First-principles data

Calculations on α-stannous sulfide(010) (8.1-Å-thick slab) with r2SCAN yield an EA of 4.0 eV. As measured, SnS (Pnma) has an electron affinity of 3.65 eV (single crystal, 300 K, XPS and IPES).
Calculations on a two-dimensional crystal of YBi2SbS6 [Cm, #8] (1-layer) with PBE+rVV10L (remark: doubtful) yield an EA of 4.8 eV.
With PBE+D3(BJ), we obtain for a sheet of Sn2S3Se [Pm] (2 layers) an EA of 5.4 eV.
With PBEsol, we obtain for the (100) surface of GaAl4As5 [I-4] (18.0 Å film) an EA of 4.4 eV.
Calculations on wurtzite cadmium monoxide(11-20) [P6_3mc, #186] (3.6-Å-thick slab) with r²SCAN+rVV10 yield an EA of 4.4 eV.
Calculations on rock-salt scandium(III) nitride(001) (13.5-Å-thick slab) with HSE06 yield an EA of 3.2 eV.
With PBEsol, we obtain for a (010)-oriented surface of sodium silver cobalt oxide (NaAgCo2O4) [C2/m, #12] (5.7-Å-thick slab) an EA of 3.6 eV.
Calculations on a sheet of BiSbTe3 [R3m] (3 layers) with PBE+D3(BJ) (remark: doubtful) yield an EA of 4.4 eV.
With PBEsol, we obtain for the (010) surface of Na2S [Pnma] (8.6 Å film) an EA of 2.1 eV.
With rSCAN, we obtain for ordered MgS0.75Te0.25(11-20) [P3m1, #156] (8.3-Å-thick slab) an EA of 3.0 eV.
With LDA, we obtain for a two-dimensional crystal of Sb2SSeTe [R3m, #160] (2 layers thick) (remark: doubtful) an EA of 4.4 eV.
With PBEsol, we obtain for the (010) surface of Ga2AlP2As [Cm] (3.9 Å film) an EA of 3.8 eV.
With HSE06@PBE, we obtain for a film, in (10-10) orientation, of gallium(III) antimonide (~11 Å thick, outermost Sb replaced by As) an EA of 3.9 eV.
Calculations on the (010) surface of Ga3AlAs4 [Cm] (8.1 Å film) with PBEsol yield an EA of 3.9 eV.
Calculations on a two-dimensional crystal of GeSSe [P3m1, #156] (2 layers thick) with HSE06 (remark: doubtful) yield an EA of 5.8 eV.
With vdW-DF-cx, we obtain for a film, in (110) orientation, of calcium monotelluride (~9 Å thick, outermost Ca replaced by Mg) an EA of 4.0 eV.